Calculated properties

Ti4SnGeO12 in C222
functional: AM05
remark: doubtful: the cell and its end members may not have kept one structure
energy of mixing from Ti2SnO6 and Ti2GeO6 in the C222 structure: 2.392 meV/atom

monoclinic CoNi$_3$Si$_4$ in Pm, #6, neutral Ni vacancy (site 2 of 3), 32-atom cell, from the pure elements
functional: DFT-PBEsol
defect formation energy: 2.08 eV

rhombohedral HfNbCN in R3m, #160, Mo-on-Hf substitution, 1 in 7
functional: DFT (LDA)
substitution energy: 2.72 eV

beta-Si3N4 in P63/m, (0001) surface, 7.3 Å film
functional: DFT-r2SCAN
remark: doubtful: it includes the strain energy of another functional's geometry
surface energy: 3.00 J/m²
experimental value: Si3N4 (phase not stated): mean surface energy = 1.8 J/m² (clean powder surface)

D024 HfPt$_3$ in P6$_3$/mmc, #194, Nb-on-Hf substitution (site 1 of 2), 1 in 8
functional: r²SCAN+rVV10
substitution energy: 2.22 eV

Si$_3$H, ultrathin sheet
functional: DFT-HSE06
ionization potential: 5.21 eV

rhombohedral GeSb$_2$Te$_4$ in R$\bar{3}$m, #166, neutral Ge vacancy, 28-atom cell
functional: DFT-PBEsol
density of states within about 0.4 eV of the Fermi level: 0.450 states/eV per atom

NiAs-type CrSb, (11$\bar{2}$0) surface plane, 5.9 Å film
functional: DFT-PBEsol
density of states within about 0.2 eV of the Fermi level: 0.603 states/eV per atom
spin polarisation near the Fermi level: 42.85 %
largest spin moment on one atom: 3.266 μB

L21 NbRu$_2$Al, (110) surface plane, 8.7 Å film
functional: PW91
remark: doubtful: it includes the strain energy of another functional's geometry
surface energy: 2.48 J/m²

orthorhombic YScInN$_3$ in Imm2, #44
functional: MACE-MPA-0+D3(BJ) (machine-learned potential)
volume: 12.8 Å³ per atom

CdNiTiTe$_4$, neutral Cd-on-Te antisite defect (next to 3 Ni and 3 Ti) in a sheet, 28-atom cell
functional: DFT (LDA)
density of states within about 0.4 eV of the Fermi level: 0.836 states/eV per atom

InAs, neutral As self-interstitial, 32-atom cell
functional: DFT-r2SCAN
net spin moment of the cell: 0.926 μB
largest spin moment on one atom: 0.133 μB

trigonal CoNiCu in P3m1, #156
functional: EAM (force field)
elastic constant C44: 60.01 GPa
Poisson's ratio (Hill average): 0.302
longitudinal speed of sound in a polycrystal: 5.280 km/s
transverse speed of sound in a polycrystal: 2.810 km/s
elastic Debye temperature: 417.0 K

Li3Ag in P63/mmc
functional: DFT-PBEsol
density of states within about 0.4 eV of the Fermi level: 0.351 states/eV per atom

orthorhombic CdSn$_5$O$_6$ in Pmm2, #25
functional: DFT (LDA)
density of states within about 0.4 eV of the Fermi level: 0.134 states/eV per atom

hexagonal ordered Al$_{0.5}$InGa$_{0.5}$O$_3$ in P$\bar{6}$m2, #187, neutral Al-on-Ga antisite defect, 40-atom cell, from the pure elements
functional: DFT-PBE
defect formation energy: -2.77 eV